DFT results

formula, system, method, remark, isotropic average Tr(A)/3 of the ⁶⁹Ga hyperfine tensor [MHz], ⁶⁹Ga principal hyperfine coupling (smallest in magnitude) [MHz], principal value of A(⁶⁹Ga) with the second-largest magnitude [MHz], ⁶⁹Ga hyperfine coupling A_zz (largest-magnitude principal value) [MHz]
Ga2O3 with an amorphous structure, "Ga atom (neighbours O at 1.83, 1.85 and 1.94 Å; nearest metal Ga at 3.06 Å; 1.91 Å from the defect) with the most spin in its sphere at an O vacancy (charge +1; the missing O was bonded to 3 Ga; nearest metals Ga at 1.9 Å, Ga at 2.2 Å, Ga at 2.6 Å, Ga at 2.7 Å and Ga at 2.9 Å)", HSE06 on r²SCAN geometries, not checked against measurements; a learned potential made the glass; this method's Ga and In couplings were 30 to 70% too small in two measured radicals; the isotropic part lacks core polarization; this form is never the stable one in HSE06, 2999, 2926, 2928, 3142
InGaZnO4 with an amorphous structure, "Ga atom (neighbours O at 1.82, 1.85, 1.86 and 1.88 Å; nearest metal Ga at 2.85 Å; 4.36 Å from the defect) at an O vacancy (charge +1; the missing O was bonded to 1 In, 1 Ga and 1 Zn; nearest metals Ga at 1.8 Å, In at 2.1 Å, Zn at 2.7 Å, Zn at 3.0 Å and Ga at 3.4 Å)", LAK on r²SCAN geometries, not checked against measurements; a learned potential made the glass; the isotropic part lacks core polarization; this form is never the stable one in HSE06, 79.2, 74.9, 75.7, 87.0
amorphous InGaO_x (In/Ga = 1/5), "Ga atom (neighbours O at 1.88, 1.88, 1.96 and 2.00 Å; nearest metal In at 3.00 Å; 2.04 Å from the defect) at an O vacancy (charge +1; the missing O was bonded to 1 In and 2 Ga; nearest metals In at 2.0 Å, Ga at 2.0 Å, Ga at 3.1 Å, Ga at 3.1 Å and Ga at 3.5 Å)", r²SCAN, not checked against measurements; a learned potential made the glass; this method's Ga and In couplings were 30 to 70% too small in two measured radicals; the isotropic part lacks core polarization; this form is never the stable one in HSE06, 1022, 983, 984, 1100
amorphous Ga-Zn oxide (Ga:Zn = 1:1), "Ga atom (neighbours O at 1.92, 1.96, 2.02, 2.08, 2.10 and 2.21 Å; nearest metal Zn at 2.96 Å; 4.66 Å from the defect) at an O vacancy (charge +1; the missing O was bonded to 1 Ga and 2 Zn; nearest metals Zn at 1.7 Å, Ga at 1.9 Å, Zn at 2.1 Å, Ga at 3.1 Å and Ga at 3.4 Å)", LAK on r²SCAN geometries, not checked against measurements; a learned potential made the glass; the isotropic part lacks core polarization; this form is never the stable one in HSE06, 21.8, 20.8, 20.9, 23.6
amorphous GaZnO_x (Ga/Zn = 5/1), "Ga atom (neighbours O at 1.82, 1.85, 1.87 and 1.87 Å; nearest metal Ga at 2.79 Å; 4.12 Å from the defect) at an O vacancy (charge +1; the missing O was bonded to 3 Ga; nearest metals Ga at 1.6 Å, Ga at 2.3 Å, Ga at 2.5 Å, Ga at 2.9 Å and Ga at 3.3 Å)", LAK on r²SCAN geometries, not checked against measurements; a learned potential made the glass; it may ionize in a larger cell; the isotropic part lacks core polarization; this form is never the stable one in HSE06, 144, 140, 140, 151
a-InGaZnO (In:Ga:Zn = 1:4:1), "Ga atom (neighbours O at 1.86, 1.95, 2.00, 2.05, 2.08 and 2.10 Å; nearest metal Zn at 2.82 Å; 4.76 Å from the defect) at an O vacancy (charge +1; the missing O was bonded to 1 In and 2 Ga; nearest metals Ga at 1.8 Å, Ga at 2.0 Å, In at 3.1 Å, Ga at 3.2 Å and Zn at 3.3 Å)", r²SCAN, not checked against measurements; a learned potential made the glass; this method's Ga and In couplings were 30 to 70% too small in two measured radicals; the isotropic part lacks core polarization; this form is never the stable one in HSE06, 86.9, 84.6, 84.7, 91.5
amorphous GaZnO_x (Ga/Zn = 2/1), "Ga atom (neighbours O at 1.81, 1.85, 1.88 and 1.94 Å; nearest metal Ga at 2.79 Å; 4.61 Å from the defect) at an O vacancy holding one H (charge 0; as H on metal; the missing O was bonded to 2 Ga and 1 Zn; nearest metals Zn at 1.9 Å, Ga at 2.0 Å, Ga at 2.5 Å, Ga at 2.7 Å and Ga at 3.2 Å)", r²SCAN, not checked against measurements; a learned potential made the glass; this method's Ga and In couplings were 30 to 70% too small in two measured radicals; the isotropic part lacks core polarization; this form is never the stable one in HSE06, 24.9, 23.8, 24.8, 26.2
a-InGaZnO (In:Ga:Zn = 1:3:2), "Ga atom (neighbours O at 1.77, 1.80 and 1.88 Å; nearest metal Ga at 2.87 Å; 1.7 Å from the defect) at an O vacancy (charge +1; the missing O was bonded to 3 Ga; nearest metals Ga at 1.7 Å, Ga at 1.9 Å, Ga at 2.2 Å, Ga at 3.4 Å and Ga at 3.5 Å)", LAK on r²SCAN geometries, not checked against measurements; a learned potential made the glass; the isotropic part lacks core polarization; this form is never the stable one in HSE06, 340, 301, 303, 418
amorphous InGaO_x (In/Ga = 1/2), "Ga atom (neighbours O at 1.88, 1.90, 1.94 and 2.13 Å; nearest metal In at 3.00 Å; 1.93 Å from the defect) at an O vacancy (charge +1; the missing O was bonded to 1 In and 2 Ga; nearest metals Ga at 1.5 Å, Ga at 1.9 Å, In at 2.4 Å, Ga at 3.5 Å and Ga at 3.5 Å)", LAK on r²SCAN geometries, not checked against measurements; a learned potential made the glass; the isotropic part lacks core polarization; this form is never the stable one in HSE06, 471, 437, 438, 538